DFT results

Q: What does r2SCAN+rVV10 give for hydroxylated monoclinic ZrO2(001), with 7.5 bridging OH per nm², after adsorbing 7.5 HCl per nm² (1.07 nm² cell) (remark: a rebuilt layer, which a real surface needn't reach; from a provisional projection)?
A: The back-bond strength as mean ICOHP before modification, O–Zr bonds that stay intact at surface O bonding to 1 added H is -6.25 eV and the average O-Zr back-bond ICOHP after surface modification (unbroken bonds, surface O with 1 added H) is -4.29 eV.